Simulation summary

Q: What does DFT-PBEsol give for KBiSSe [R3m] (R3m order with 50% unlike pairs)?
A: The volume per atom is 28.0 Å³ per atom.

Task: estimate the DFT-HSE06 result for Pb7SnS6Se2 [P2/m].
Answer: volume per atom 27.0 Å³ per atom

Task: estimate the SevenNet-0 (machine-learned potential) result for Nb4FeIr3 [I4/mmm].
Answer: volume per atom 16.0 Å³ per atom

Q: What does DFT-PBEsol give for Ba2SnTiO6 [P4/mmm] (started as Pmm2)?
A: The volume per atom is 13.3 Å³ per atom.